Simulation summary

PBEsol gives Mn$_{2}$CoNi (I-4m2) (remark: doubtful) a D(E) averaged from about 0.2 eV below to about 0.2 eV above E$_{F}$ of 0.963 states/eV per atom, an average v$_{F}$ of 2.135 10⁵ m/s, a spin polarization ratio near the Fermi energy of -20.46 %, a VRH shear modulus G of 127.1 GPa, a Young's modulus (Voigt–Reuss–Hill average) of 312.8 GPa and a C$_{11}$ of 309.4 GPa.

HSE12s predicts that ScRhPtIn (I-4m2) has a D(E) averaged from about 0.2 eV below to about 0.2 eV above E$_{F}$ of 0.225 states/eV per atom and an average v$_{F}$ of 9.032 10⁵ m/s.